DFT results

| formula | symmetry | case | functional | result |
|---|---|---|---|---|
| Ga₂AlAs₃ | Imm2 | ε_[010] = +3%, uniaxial | DFT-PBEsol | lattice parameter a 4.025 Å; cell length b 12.43 Å; lattice constant c 5.599 Å; calculated density 4.639 g cm⁻³; mean NN distance 2.464 Å; shortest center-to-vertex distance in the As coordination polyhedron 2.459 Å |
| Hf₆Mn₁₆Si₇ | Fm3̄m | - | DFT-PBE | mean atomic volume 13.4 Å³ per atom |
| KCu₄Se₃ | P4/mmm | ε_[100] = -1.2%, uniaxial | DFT-PBEsol | mean atomic volume 18.8 Å³ per atom |
| ordered Sc₀.₇₅Al₀.₂₅N | Pmmm | - | DFT (LDA) | min. optical phonon freq. at Γ (imag. as negative) 130.3 cm-1 |
| GeHfO₄ | P321 | - | HSE03 | theoretical direct band gap 5.446 eV |
| ordered Zr₀.₅Ti₀.₅NBr | Pmm2 | - | PET-OMAD-S+D3(BJ) (machine-learned potential) | bulk modulus 51 GPa |
| PHF₂ | P2₁2₁2₁ | at 3 gigapascals | DFT (LDA) | mean atomic volume 9.8 Å³ per atom |
| hafnium(IV) selenide | - | two-dimensional crystal, ΔL/L_0 = +2.4% along the in-plane direction orthogonal to a shortest lattice vector, other dimensions clamped | MACE-MPA-0 (machine-learned potential) | min. optical phonon freq. at Γ (imag. as negative) 103.3 cm-1 |